Computed values

When F4RaSn (P4/nmm) is calculated with r²SCAN+rVV10, the distance to the next valence band is 0.00 eV.
We ran r²SCAN+rVV10 on As2CdCsIn (C2/m) and found that its distance to the next valence band is 0.05 eV.
We ran r²SCAN+rVV10 on Cs4Se8SmTb3 (R-3m) and found that its distance to the next valence band is 0.00 eV.
We ran r²SCAN on Cs2H6O6Pb (R-3) and found that its distance to the next valence band is 0.00 eV.
When Cl8Mg3Sr (R-3m) is calculated with r²SCAN+rVV10, the distance to the next valence band is 0.00 eV.
We ran r²SCAN on S2Ti (I4/m) and found that its distance to the next valence band is 0.06 eV.
When F6MgSrZn (P-31c) is calculated with r²SCAN, the distance to the next valence band is 0.00 eV.
We ran r²SCAN on AgC3N3Rb2S3 (P21/c) and found that its distance to the next valence band is 0.00 eV.
When Cd2F7Rb2Tl (I4/mmm) is calculated with r²SCAN, the distance to the next valence band is 0.00 eV.
We ran r²SCAN+rVV10 on B2C8HgN8 (P-3m1) and found that its distance to the next valence band is 0.00 eV.
When NbS4Tl3 (I-43m) is calculated with r²SCAN+rVV10, the distance to the next valence band is 0.27 eV.
When Ca2NO3P (Pnma) is calculated with r²SCAN, the distance to the next valence band is 0.00 eV.